At the r2SCAN level, monoclinic PtNaKAs2 (space group P21/c, #14) shows an E_f of -0.60 eV/atom.
At the PBE level, alpha-V3S shows an E_f of -0.55 eV/atom.
According to r2SCAN, hexagonal SrAlO4B (space group P-6, #174) has an E_f of -3.08 eV/atom.
At the r2SCAN level, Cs2KCd3P3 (space group P4/nmm) shows an E_f of -0.46 eV/atom.
At the r2SCAN+U level, hexagonal RhNiBa2O6 (space group P63mc, #186) shows an E_f of -1.91 eV/atom.
At the r2SCAN+rVV10 level, CdI2-type vanadium diiodide (space group P-3m1, #164) shows an E_f of -0.85 eV/atom. When it is measured, the formation enthalpy is -63 kcal/mol (CdI2 type, 298 K).
According to HSE06+D3, orthorhombic LaOSe (space group Cmce, #64) has an E_f of -2.83 eV/atom.
At the r2SCAN level, rhombohedral AgLaOSe (space group R-3m, #166) shows an E_f of -2.15 eV/atom.